First-principles data

crystal	case	method	remark	result
Ba-substituted polar orthorhombic HfO2 with Ba on 6.25% of cation sites and 3.12% of the O sites vacant to compensate it	film orientation (001), biaxial strain -2%, alloy model: one Hf30Ba2O62 SQS, domain state: single, tensor axes: 1 = long axis, 3 = P direction from the fluorite reference	DFT-PBEsol	not checked against measurements	piezoelectric constant e33 -0.93 C/m²; piezoelectric constant e31 -0.91 C/m²; piezoelectric constant e32 -1.73 C/m²; piezoelectric constant e15 -0.08 C/m²; piezoelectric constant e24 0.58 C/m²
amorphous phase of In-Ga-Zn-O with 2:3:1 cation stoichiometry	Ga atom (bonded to 5 O; 2.64 Å from the defect) at an O vacancy holding two H (charge +2; as one H on metal and a hydroxyl; the missing O was bonded to 2 In and 2 Ga; nearest metals Ga at 1.9 Å, Ga at 2.4 Å, In at 2.5 Å, In at 3.0 Å and In at 3.4 Å)	DFT (r2SCAN)	not checked against measurements; a learned potential made the glass; without the cell's charged background, about 0.2 eV higher per unit of positive charge; with the core hole its sign may differ	initial-state Ga 1s binding-energy shift (relative to its element's mean in the defect-free film) 0.52 eV; initial-state Ga 1s binding-energy shift (relative to the same atom without the defect) 0.24 eV
the reaction SiBrCl2* → SiBrCl* + Cl* on Si-terminated ZrSi2(021) (axes c < a < b)	-	RPBE//rev-vdW-DF2	not checked against measurements	reaction energy (each species adsorbed separately) -0.65 eV
amorphous phase of In-Ga-Zn-O with 4:2:3 cation stoichiometry	In atom (bonded to 4 O; to 5 O without the defect; 2.03 Å from the defect) at an O vacancy with one H 3.7 Å away (charge -1; as H on metal; the missing O was bonded to 1 In, 1 Ga and 2 Zn; the metals nearest to the vacant site are Zn at 1.6 Å, In at 2.0 Å, In at 2.2 Å, Zn at 2.3 Å and Ga at 3.0 Å)	HSE06 on r²SCAN geometries	such values missed their lab check, which had only other elements; a learned potential made the glass; it may ionize in a larger cell; metals trap two of the electrons, and in HSE06 such forms are almost never as stable as charge +1	quadrupole coupling C_Q of ¹¹⁵In -81 MHz